Calculated properties

baddeleyite-type HfO2, V_O-N_O pair, charge 0, spin 1/2, on the O site with 4 Hf at a mean 2.20 Å and the O site with 3 Hf at a mean 2.08 Å, about C1 symmetry, nucleus: Hf with 7 O at 2.05 to 2.25 Å, 3.37 Å from the atom with the most spin; PBEsol on HSE06 geometries; net spin on the atom (in its Voronoi cell) 0.006 electrons
amorphous InGaZnO4 with a low mass density of 5.24 g cm⁻³, Zn atom (neighbours O at 1.98, 2.04, 2.09 and 2.14 Å; nearest metal Zn at 2.90 Å; 1.67 Å from the defect) at an O vacancy (charge +2; the missing O was bonded to 2 Ga and 1 Zn; nearest metals Zn at 1.7 Å, Ga at 2.6 Å, Ga at 2.8 Å, Ga at 3.6 Å and Ga at 3.7 Å); r²SCAN (remark: such values missed their lab check; a learned potential made the glass; includes a lasting rearrangement of the glass; the sign means little, as η is near 1); quadrupole coupling C_Q of ⁶⁷Zn -13.3 MHz; field-gradient asymmetry η 0.95
CCCHCHCC* → CCHCHCC* + C* on Mo(111); RPBE//rev-vdW-DF2 (remark: not checked against measurements); reaction energy (each species adsorbed separately) 0.61 eV
(101) surface of α-cristobalite SiO2 with 4.9 Q³ silanols/nm², band of the O-H stretch of weakly hydrogen-bonded OH bonded to Si (the higher in wavenumber of 2 such; one mode per cell) at the reacting site before the step Hf-O-H* + HfCl4 → Hf-O-HfCl3* + HCl (earlier: HfCl4 binds at O-H and loses Cl as HCl, then H2O replaces the grafted group's Cl with OH, releasing HCl (three times)), 1.6 nm² surface cell; rev-vdW-DF2 (remark: such values missed their lab check in r2SCAN+rVV10); harmonic wavenumber 3607 cm-1
elementary step NH3* → NH2* + H* on NH-covered Ru(0001) with 5.9 preadsorbed NH per nm², supercell area of 1.02 nm²; harmonic transition-state theory on optB88-vdW//rev-vdW-DF2 (remark: the same calculation in rev-vdW-DF2 missed its lab check on clean surfaces' barriers; any barrier to entering the layer is left out); log10 of the reaction probability per collision from the gas (300 °C, if the layer doesn't block it) -4.1
diamond cubic Si (Fd-3m), Pt_i, charge +1, spin 1/2, about C2h symmetry, nucleus: Si with 4 Si at 2.34 to 2.36 Å, 2.34 Å from the atom with the most spin, mean of 2 alike; PBEsol on HSE06 geometries (remark: probably depends on the cell's size; the isotropic part lacks core polarization); isotropic ²⁹Si hyperfine coupling a 1.55 MHz; axial ²⁹Si hyperfine coupling b (A∥ = a + 2b) -1.02 MHz